DFT results

| Compound | Symmetry | Functional | Result |
|---|---|---|---|
| TlBa2AcF8 | I-4m2 | r2SCAN | conduction-band effective mass 1.50 m₀ |
| SrGe5Br12 | C2/m | r²SCAN+rVV10 shifted to the HSE06 gap | index of refraction at 589 nm for light polarized perpendicular to the ab-plane 2.38; real part of the refractive index for E ∥ b at 589 nm 2.48; refractive index along the a axis at 589 nm 2.48 |
| K2H2P2O6·H2O | P21/c | HSE06 | calculated direct band gap 6.68 eV; calculated fundamental gap including spin–orbit effects 6.68 eV |
| KLiSnS2 | C2/m | r²SCAN+rVV10 shifted to the HSE06 gap | calculated absorption onset energy minus bandgap 0.11 eV; direct optical absorption onset E_onset at 10 μm⁻¹ 3.36 eV; direct optical absorption coefficient α at λ = 589 nm 0.00 per μm; ideal solar conversion efficiency of a 0.5 micron thick PV cell without phonon-assisted absorption 10.8 % |